Calculated properties

Compound  System  Method  Remark  Initial-state chemical shift of the Zn 1s binding energy from its mean in the defect-free film [eV]  Change in the atom's initial-state Zn 1s binding energy on introducing the defect [eV]
amorphous oxide of Ga and Zn in the atomic ratio 1:5  Zn atom (bonded to 4 O; 3.57 Å from the defect) at interstitial H (charge +1; as a hydroxyl; nearest metals Zn at 2.3 Å, Zn at 2.5 Å, Zn at 2.5 Å, Zn at 2.6 Å and Zn at 2.7 Å)  r2SCAN  not checked against measurements; a learned potential made the glass; without the cell's charged background, about 0.2 eV higher per unit of positive charge; with the core hole its sign may differ  0.33  0.04
amorphous oxide of In and Zn in the atomic ratio 1:2  Zn atom (bonded to 4 O; 2.89 Å from the defect) at an O vacancy (charge 0; the missing O was bonded to 2 In and 1 Zn; nearest metals In at 1.6 Å, Zn at 1.6 Å, In at 2.1 Å, Zn at 2.9 Å and Zn at 3.2 Å)  r2SCAN  not checked against measurements; a learned potential made the glass; with the core hole its sign may differ  -0.04  0.13
amorphous oxide with a metal composition of In:Ga:Zn = 2:1:3  Zn atom (bonded to 4 O; 2.57 Å from the defect) at interstitial H (charge +1; as a hydroxyl; nearest metals Zn at 2.5 Å, Zn at 2.5 Å, Zn at 2.6 Å, In at 2.7 Å and In at 3.2 Å)  r2SCAN  not checked against measurements; a learned potential made the glass; includes a lasting rearrangement of the glass; without the cell's charged background, about 0.2 eV higher per unit of positive charge; with the core hole its sign may differ  0.66  0.44